Computed values

When Ti$_{5}$RuPd$_{4}$ [P4/mmm] is calculated with r²SCAN, the imaginary dielectric function ε$_{2}$ (interband only) at 0.5 eV is 147, the imaginary dielectric function ε$_{2}$ (interband only) at 0.75 eV is 59, the imaginary dielectric function ε$_{2}$ (interband only) at 1 eV is 34, the imaginary dielectric function ε$_{2}$ (interband only) at 1.25 eV is 21, the imaginary dielectric function ε$_{2}$ (interband only) at 1.5 eV is 17 and the imaginary dielectric function ε$_{2}$ (interband only) at 2 eV is 15.
When Sc2Ru2Ga [Immm] is calculated with r²SCAN, the imaginary dielectric function ε$_{2}$ (interband only) at 3 eV is 16 and the imaginary dielectric function ε$_{2}$ (interband only) at 5 eV is 8.4.